Simulation summary

According to DFT (r2SCAN), a vacancy of Zr next to interstitial H in monoclinic ZrO2 (P21/c) (charge -3, C1 symmetry, local vibrational mode: the highest of 2, mainly a stretch of O-H) (remark: the structure may be metastable in r2SCAN; rough, as the stretch pulls hard on its neighbours) has a harmonic vibrational frequency of 3353 cm-1, a wavenumber ν̃ in the harmonic approximation for ²H on the defect's H site of 2445 cm-1 and a harmonic frequency ω with an O atom 0.98 Å away from the defect's H labeled as ¹⁸O instead of ¹⁶O of 3342 cm-1. According to rev-vdW-DF2, the band of the C-C stretch of CH bonded to two C and Hf (mixed with the skeletal bend at Hf bonded to five C, N and two O; the lower in wavenumber of 2 such; one mode per cell) at the reacting site after the step O-H* + O-Hf(C5H5)(NMe2)2* → (O)2Hf(C5H5)(NMe2)* + HNMe2 (earlier: HfCp(NMe2)3 binds at O-H and loses NMe2 as HNMe2) on amorphous SiO2 surface carrying 4.1 × 10¹⁴ OH/cm² (cell area 1.5 nm²) (remark: such values missed their lab check in r2SCAN+rVV10; one small patch, and a learned potential made the glass; the product may have lower forms) has a harmonic frequency of 1123 cm-1. At the rev-vdW-DF2 level, the band of the O-H stretch of hydrogen-bonded OH2 bonded to Ga (the 2nd highest in wavenumber of 5 such; one mode per cell) on GaN(0001) with a full mixed monolayer on the first-layer Ga atoms (75% OH, 25% H2O) (cell area 1.0 nm²) (remark: the slab has an unscreened polarization field) shows a harmonic frequency of 2835 cm-1. At the DFT (PBEsol) level, the band of the Hf-O stretch of O bonded to two Al and Hf (mixed with the skeletal bend at Al bonded to six O; Al-O stretch of O bonded to two Al and Hf; one mode per cell) at the reacting site after the step O-H* + HfI4 → O-HfI3* + HI on hydroxylated α-Al2O3(0001) surface with 15.3 bridging OH groups per nm² (cell area 1.4 nm²) (remark: such values missed their lab check in r2SCAN+rVV10; the product may have lower forms) shows a harmonic frequency of 752 cm-1. According to HSE06 at r2SCAN's lattice, a strontium atom occupying a hafnium lattice site complexed with a carbon atom occupying an oxygen lattice site in ordered Hf0.5Zr0.5O2 (Pc) (polar orthorhombic phase, Hf and Zr in alternate (001) planes, charge +4, at a 3-fold site of O, C1 symmetry, local vibrational mode: the highest of 5, mainly a stretch of O-C) (remark: its lab check passed, but had no case like this; the structure changed as it relaxed) has a harmonic vibrational frequency of 1587 cm-1. According to DFT (r2SCAN), a native oxygen interstitial complexed with a native oxygen interstitial in bixbyite In2O3 (charge 0, C1 symmetry, local vibrational mode: the highest of 2, mainly a stretch of O-O) (remark: its lab check passed, but had no case like this) has a harmonic vibrational frequency of 925 cm-1, a harmonic frequency with ¹⁸O replacing ¹⁶O at both O sites of the defect of 900 cm-1 and a harmonic vibrational frequency with one ¹⁶O atom 1.49 Å from the defect's O replaced by ¹⁸O of 898 cm-1. According to DFT (PBEsol), the band of the symmetric Si-Cl stretch of Cl bonded to Si (mixed with the Si-Si stretch of SiH bonded to two Cl and Si; one mode per cell) at the reacting site after the step SiH2Cl2(g) → SiHCl2* + H* (at the two atoms of one dimer (bare Si and bare Si)) on clean Si0.25Ge0.75(001)-2×1 (cell area 2.5 nm²) (remark: the product may have lower forms) has a harmonic frequency of 521 cm-1. At the RPBE at r2SCAN's lattice level, a phosphorus atom occupying a silicon lattice site complexed with a carbon atom occupying a nitrogen lattice site in beta-Si3N4 (P63/m) (charge 0, C1 symmetry, local vibrational mode: the highest of 2) (remark: may lie within the host's longitudinal optical band) shows a harmonic vibrational frequency of 1161 cm-1. According to ωB97X-D3(BJ), gaseous MoCl3 (name: molybdenum trichloride) has a harmonic normal-mode frequency no. 1 of 6 counted from the lowest of 70 cm-1, a harmonic normal-mode frequency no. 2 of 6 counted from the lowest of 98 cm-1, a harmonic normal-mode frequency no. 3 of 6 counted from the lowest of 99 cm-1, a harmonic normal-mode frequency no. 4 of 6 counted from the lowest of 394 cm-1, a harmonic normal-mode frequency no. 5 of 6 counted from the lowest of 456 cm-1 and a harmonic normal-mode frequency no. 6 of 6 counted from the lowest of 456 cm-1. According to r2SCAN+rVV10, the band of the rock of SiH2 bonded to Cl and Si (mixed with the motion of the slab's own bonds; one mode per cell) at the reacting site after the step SiH2Cl2(g) → SiH2Cl* + Cl* (at an adatom and the nearest rest atom (bare Si and bare Si)) on clean Si(111)-2×2 with adatoms (cell area 1.5 nm²) (remark: the product may have lower forms) has a harmonic frequency of 485 cm-1 and a harmonic frequency with H replaced by D of 409 cm-1. According to HSE06 at r2SCAN's lattice, a vacancy of O next to interstitial H in Si2N2O (Cmc21) (charge -1, C1 symmetry, local vibrational mode: the 2nd highest of 2, in a phonon gap) (remark: its lab check passed, but had no case like this) has a harmonic vibrational frequency of 829 cm-1. At the PBEsol at r2SCAN's lattice level, hydrogen in an interstitial position complexed with a silicon-on-carbon antisite in 4H-SiC (4H polytype, charge +1, Cs symmetry, local vibrational mode: the 3rd highest of 3, mostly of atoms other than the defect's H, in a phonon gap) (remark: its lab check passed, but had no case like this) shows a harmonic vibrational frequency of 663 cm-1. According to HSE06 at r2SCAN's lattice, hydrogen in an interstitial position complexed with an aluminum vacancy defect in wurtzite AlN (P63mc) (charge 0, Cs symmetry, local vibrational mode: the 2nd highest of 3, a bend or wag of H across its bond to N) (remark: the ground state's spin is unsure) has a harmonic vibrational frequency of 1004 cm-1. According to ωB97X-D3(BJ), gaseous ICN (name: cyanogen iodide) has a harmonic normal-mode frequency no. 1 of 4 counted from the lowest of 333 cm-1, a harmonic normal-mode frequency no. 2 of 4 counted from the lowest of 333 cm-1, a harmonic normal-mode frequency no. 3 of 4 counted from the lowest of 521 cm-1 and a harmonic normal-mode frequency no. 4 of 4 counted from the lowest of 2347 cm-1. According to r2SCAN+rVV10, a gain peak (mostly the antisymmetric Si-H stretch of SiH3 bonded to Si) in the infrared difference spectrum (after less before, reacting groups only, field normal to the surface, 20 cm-1 line width) of the step Si2H6(g) → Si2H5* + H* (at neighbouring atoms of two dimers in one row (bare Ge and bare Ge)) on Ge(001)-2×1 surface without adsorbates (cell area 2.6 nm²) (remark: the product may have lower forms) has a harmonic frequency of 2218 cm-1. At the ωB97X-D3(BJ) level, gaseous TiH2Cl (name: chlorodihydridotitanium) shows a harmonic normal-mode frequency no. 1 of 6 counted from the lowest of 80 cm-1, a harmonic normal-mode frequency no. 2 of 6 counted from the lowest of 333 cm-1, a harmonic normal-mode frequency no. 3 of 6 counted from the lowest of 433 cm-1, a harmonic normal-mode frequency no. 4 of 6 counted from the lowest of 660 cm-1, a harmonic normal-mode frequency no. 5 of 6 counted from the lowest of 1728 cm-1 and a harmonic normal-mode frequency no. 6 of 6 counted from the lowest of 1767 cm-1. At the ωB97X-D3(BJ) level, gaseous SeO2Cl⁻ (singlet, anion of: chlorodioxoselenium) shows a harmonic normal-mode frequency no. 1 of 6 counted from the lowest of 186 cm-1, a harmonic normal-mode frequency no. 2 of 6 counted from the lowest of 198 cm-1, a harmonic normal-mode frequency no. 3 of 6 counted from the lowest of 297 cm-1, a harmonic normal-mode frequency no. 4 of 6 counted from the lowest of 397 cm-1, a harmonic normal-mode frequency no. 5 of 6 counted from the lowest of 973 cm-1 and a harmonic normal-mode frequency no. 6 of 6 counted from the lowest of 988 cm-1. According to ωB97X-D3(BJ), gaseous ZnFCl (name: chlorofluorozinc) has a harmonic normal-mode frequency no. 1 of 4 counted from the lowest of 134 cm-1, a harmonic normal-mode frequency no. 2 of 4 counted from the lowest of 138 cm-1, a harmonic normal-mode frequency no. 3 of 4 counted from the lowest of 422 cm-1 and a harmonic normal-mode frequency no. 4 of 4 counted from the lowest of 698 cm-1. At the DFT (PBEsol) level, the band of the rock of CH3 bonded to Si (the highest in wavenumber of 3 such; 3 modes per cell) at the reacting site after the step O-H* + SiMe3(NMe2) → O-SiMe3* + HNMe2 on OH-terminated wurtzite ZnO(0001) (5.6 bridging OH nm⁻²) (cell area 1.1 nm²) (remark: such values missed their lab check in r2SCAN+rVV10; the slab has an unscreened polarization field; the product may have lower forms) shows an intensity-weighted average harmonic wavenumber of 806 cm-1. According to r2SCAN+rVV10, the band of the S-C stretch of CH2 bonded to C and S (mixed with the skeletal bend at CH2 bonded to C and S; one mode per cell) at the reacting site after the step EtSH → SEt* + H* (EtSH dissociates at a bond to H) on clean Cu(111) (cell area 0.9 nm²) (remark: such values missed their lab check in r2SCAN+rVV10; the product may have lower forms) has a harmonic frequency of 605 cm-1 and a harmonic frequency with H replaced by D of 568 cm-1. According to rev-vdW-DF2, the band of the in-plane vibration of H bonded to three W (mixed with the up-and-down vibration of H bonded to three W; the higher in wavenumber of 2 such; one mode per cell) at the reacting site before the step Cl* + H* → HCl (earlier: HCl dissociates at a bond to H) on bare W(110) (1.1 nm² cell) (remark: such values missed their lab check in r2SCAN+rVV10) has a harmonic frequency of 865 cm-1. According to DFT (r2SCAN), a native oxygen interstitial complexed with a tin atom occupying a hafnium lattice site in m-HfO2 (charge +1, C1 symmetry, local vibrational mode: the only one, mainly a stretch of O-O) (remark: its lab check passed, but had no case like this) has a harmonic vibrational frequency of 923 cm-1, a ¹⁸O-labelled mode wavenumber in the harmonic approximation (label replacing the ¹⁶O of the defect) of 901 cm-1 and a harmonic vibrational frequency with one ¹⁶O atom 1.40 Å from the defect's O replaced by ¹⁸O of 896 cm-1. According to ωB97X-D3(BJ), gaseous ScI2⁻ (singlet, anion of: scandium diiodide) has a harmonic normal-mode frequency no. 1 of 4 counted from the lowest of 40 cm-1, a harmonic normal-mode frequency no. 2 of 4 counted from the lowest of 40 cm-1, a harmonic normal-mode frequency no. 3 of 4 counted from the lowest of 120 cm-1 and a harmonic normal-mode frequency no. 4 of 4 counted from the lowest of 296 cm-1. At the r2SCAN+rVV10 level, the band of the O-H stretch of OH bonded to Ga and In (2 modes per cell) on amorphous InGaZnO4 surface carrying 6.9 × 10¹⁴ OH/cm² (cell area 1.2 nm²) (remark: such values missed their lab check in r2SCAN+rVV10; one small patch, and a learned potential made the glass) shows an intensity-weighted average harmonic wavenumber of 3786 cm-1, an anharmonic wavenumber ν̃_anh (Morse approximation) of 3600 cm-1 and a harmonic frequency with H replaced by D of 2757 cm-1. According to rev-vdW-DF2, the band of the rock of CH3 bonded to C (mixed with the twist of CH2 bonded to C and S; the higher in wavenumber of 2 such; one mode per cell) at the reacting site after the step EtSH → SEt* + H* (EtSH dissociates at a bond to H) on bare Mo(110) (1.1 nm² cell) (remark: such values missed their lab check in r2SCAN+rVV10; the product may have lower forms) has a harmonic frequency of 1208 cm-1. At the ωB97X-D3(BJ) level, gaseous ClNO2⁻ (doublet, much stretched, anion of: nitryl chloride) shows a harmonic normal-mode frequency no. 1 of 6 counted from the lowest of 121 cm-1, a harmonic normal-mode frequency no. 2 of 6 counted from the lowest of 150 cm-1, a harmonic normal-mode frequency no. 3 of 6 counted from the lowest of 178 cm-1, a harmonic normal-mode frequency no. 4 of 6 counted from the lowest of 749 cm-1, a harmonic normal-mode frequency no. 5 of 6 counted from the lowest of 1357 cm-1 and a harmonic normal-mode frequency no. 6 of 6 counted from the lowest of 1660 cm-1. At the DFT (r2SCAN) level, hydrogen in an interstitial position in hafnon (HfSiO4) (charge -1, C2h symmetry, local vibrational mode: the 2nd highest of 2, a bend or wag of H across its bonds to Si and Si) shows a harmonic vibrational frequency of 1458 cm-1. According to ωB97X-D3(BJ), gaseous BFCl⁺ (singlet, cation of: chlorofluoroboron) has a harmonic normal-mode frequency no. 1 of 4 counted from the lowest of 397 cm-1, a harmonic normal-mode frequency no. 2 of 4 counted from the lowest of 400 cm-1, a harmonic normal-mode frequency no. 3 of 4 counted from the lowest of 743 cm-1 and a harmonic normal-mode frequency no. 4 of 4 counted from the lowest of 1828 cm-1.